Simulation summary

With LDA, we obtain for tetragonal MgGeSi₂N₄ (space group I4̄, no. 82) (remark: doubtful) a DOS within ~0.2 eV of EF of 0.055 states/eV per atom.
With LDA, we obtain for Sc2YAlSb4 (space group Pmmm) (at 5 GPa) a DOS within ~0.2 eV of EF of 0.261 states/eV per atom.